Simulation summary

## OH-terminated amorphous SiO$_2$ (4.1 OH nm⁻²), C atom (in C2H7O2Si; bonded to 3 H and Si) of the adsorbed product of the step O-SiMe(OMe)2* + H2O → O-SiMe(OH)(OMe)* + MeOH (earlier: SiMe(OMe)3 binds at O-H and loses OMe as MeOH), coverage 0.69 × 10¹⁴ cm⁻²
r2SCAN+rVV10 results
remark: one small patch, and a learned potential made the glass; the surface is metastable, as it has a lower form; the product may have lower forms
C-H bond distance: 1.09 angstrom
C-Si bond distance: 1.84 angstrom
z coordinate relative to the highest non-hydrogen atom of the slab without adsorbate: 2.2 angstrom

## monoclinic HfO$_2$(001) hydroxylated to 7.6 bridging OH/nm², reaction O-H* + O-InMe2* → (O)2InMe* + CH4 (later ligand exchange; following O-H* + InMe3 → O-InMe2* + CH4; the grafted In is bonded to two O of the surface), in-plane supercell area of 1.06 nm²
r2SCAN+rVV10 results
TS bond length of the new H-C bond: 1.37 angstrom
saddle-point distance R(O···H) of the bond broken in the reaction: 1.28 angstrom
saddle-point distance R(In···C) of the bond broken in the reaction: 2.40 angstrom
transition-state ν$_{imag}$ (lower bound): 1299 1/cm

## wurtzite AlN (P63mc), Hf on Al's site next to Zr on Al's site, charge -1, spin 1/2, about Cs symmetry
PBEsol on HSE06 geometries results
sum of Al atomic spin populations: 0.23 electrons
sum of Hf atomic spin populations: 0.18 electrons
sum of N atomic spin populations: 0.29 electrons
sum of Zr atomic spin populations: 0.31 electrons

## hydroxylated α-Al$_2$O$_3$(0001) surface (15.3 bridging OH nm⁻²), reaction O-H* + Mn(iPr-amd)2 → O-Mn(iPr-amd)* + HiPr-amd (first ligand exchange; iPr-amd = N,N'-diisopropylacetamidinato), A = 1.37 nm² per surface cell
HSE06-D3(BJ)//r2SCAN+rVV10 results
remark: r2SCAN+rVV10 missed its lab check on barriers
overall reaction barrier, maximum energy rise from any state to a subsequent state, including product desorption: 1.09 eV

## wet-chemical oxidation of the Si-Si bond in the silicon model cluster SiH$_3$-SiH$_3$ by aqueous HO$_2$⁻, 4 additional explicit water molecules, 1 M etchant, stepwise oxidation
DLPNO-CCSD(T)/CBS//B3LYP-D4 plus ωB97M-V/SMD solvation results
remark: this method missed its lab check; the change with temperature is unreliable
log10 of the Eyring rate constant per bond (s⁻¹) at 80 °C and 1 M etchant: 4.4